DFT results

We ran r2SCAN+rVV10 on the (201) GdSb₈(BF₃)₂(BF₄)₅F₃₈ surface in Cm (remark: perhaps lowered by a distortion) and found that its E_surf is 0.20 J/m^2.

We ran r2SCAN on the (0001) surface of KCuMgSnS4 in P31 and found that its E_surf is 0.32 J/m^2.